DFT results

crystal & space group & method & formation energy [eV atom⁻¹] & expt. \\
\hline
Lu$_2$Ce$_2$O$_7$ & #115 & DFT (r2SCAN) & -3.66 & - \\
HBO$_2$ & #33 & DFT (r2SCAN) & -1.94 & HBO2 (orthorhombic, HBO2-III, Pnma): formation enthalpy = -789 kJ/mol (298.15 K) \\
NaVWCl6 & P312 & r²SCAN+U & -1.48 & - \\
Ta$_4$GeTe$_2$ & #139 & DFT-PBE & -0.15 & - \\
Ir$_5$OsHf$_2$ & #139 & DFT (r2SCAN) & -0.72 & - \\
Mg2Mn2AsBr5 & P-3m1 & r²SCAN+U+rVV10 & -1.24 & - \\
Ti$_2$CrScO$_6$ & #1 & r²SCAN+U & -3.13 & - \\
AcCs$_3$Cl$_6$ & #14 & DFT-PBE & -2.25 & - \\